First-principles data

Calculations on NbCo2Ag (space group Fm-3m) with r²SCAN yield a density of states within about 0.4 eV of the Fermi energy of 0.623 states/eV per atom.

With PBEsol, we obtain for Al2Ir3Ta (space group P6_3/mmc, hexagonal) a density of states within about 0.4 eV of the Fermi energy of 0.427 states/eV per atom, an arithmetic mean of the Voigt and Reuss shear moduli of 106.1 GPa, an aggregate Young's modulus Y (VRH) of 278.5 GPa, a stiffness matrix element C11 of 415.5 GPa, a stiffness matrix element C12 of 196.9 GPa and a stiffness matrix element C13 of 161.8 GPa.

Calculations on γ-brass In4Cu9 (pressurized to 2.5 GPa) with r²SCAN yield a density of states within about 0.4 eV of the Fermi energy of 0.179 states/eV per atom.

With TASK, we obtain for PdNiY2As2 (space group Pmc2_1, orthorhombic) (ε_[010] = -0.8%, uniaxial) a density of states within about 0.4 eV of the Fermi energy of 0.307 states/eV per atom.

Calculations on Sn3VS7Se (space group P3m1, trigonal) with LDA yield a density of states within about 0.4 eV of the Fermi energy of 0.315 states/eV per atom, a near-EF spin polarization of 69.53 % and a largest atomic spin magnetic moment of 1.594 Bohr magnetons.

With r²SCAN, we obtain for ZrTiN2 (space group C2) (-3% biaxial strain in the (010) plane) a density of states within about 0.4 eV of the Fermi energy of 0.371 states/eV per atom, an energy difference ΔE with respect to the unstrained lattice of 35.13 meV/atom and a ⟨σ∥⟩ (tension positive) of -18.25 GPa.

Calculations on Sn2MoTiS8 (space group P2/m, monoclinic) with BEEF-vdW yield a density of states within about 0.4 eV of the Fermi energy of 0.404 states/eV per atom.

With PBEsol, we obtain for GaPtV (space group Cmcm, orthorhombic) ([010] axis strained by -4.5%, remaining dimensions unchanged) a density of states within about 0.4 eV of the Fermi energy of 0.887 states/eV per atom, a largest atomic spin magnetic moment of 1.062 Bohr magnetons and an axial stress under uniaxial loading (tensile positive) of -16.99 GPa.

Calculations on Ag2Cu4Au3Sn3 (space group P3m1) with PBEsol yield a density of states within about 0.4 eV of the Fermi energy of 0.251 states/eV per atom.

Calculations on CoRu5Sn6 (space group C2/m) (+2.4% biaxial strain in the (001) plane) with PBEsol yield a density of states within about 0.4 eV of the Fermi energy of 1.093 states/eV per atom, a near-EF spin polarization of -22.89 %, a largest atomic spin magnetic moment of 1.208 Bohr magnetons, an energy difference ΔE with respect to the unstrained lattice of 10.55 meV/atom and a ⟨σ∥⟩ (tension positive) of 3.679 GPa.

With r²SCAN, we obtain for Ni3Pt (space group I4/mmm, tetragonal) (FM ordering) a density of states within about 0.4 eV of the Fermi energy of 1.130 states/eV per atom, a near-EF spin polarization of -71.84 % and a largest atomic spin magnetic moment of 0.833 Bohr magnetons.

Calculations on ZrPdCoSi2 (space group F222, orthorhombic) with PBEsol yield a density of states within about 0.4 eV of the Fermi energy of 0.619 states/eV per atom.

Calculations on ScNbN2 (space group P-6m2) with LDA yield a density of states within about 0.4 eV of the Fermi energy of 0.204 states/eV per atom.

With rVV10, we obtain for TaPt4Se8Te2 (space group P3m1) a density of states within about 0.4 eV of the Fermi energy of 0.378 states/eV per atom, an arithmetic mean of the Voigt and Reuss shear moduli of 25.61 GPa, an aggregate Young's modulus Y (VRH) of 65.04 GPa, a stiffness matrix element C11 of 133.6 GPa, a stiffness matrix element C12 of 44.35 GPa and a stiffness matrix element C13 of 29.90 GPa.

Calculations on PtTi (space group C2/m) with LDA (VWN) yield a density of states within about 0.4 eV of the Fermi energy of 1.046 states/eV per atom.

Calculations on IrO2 (space group Pa-3) (-1.5% biaxial strain in the (001) plane) with PBEsol yield a density of states within about 0.4 eV of the Fermi energy of 0.608 states/eV per atom, an energy difference ΔE with respect to the unstrained lattice of 7.119 meV/atom and a ⟨σ∥⟩ (tension positive) of -7.635 GPa.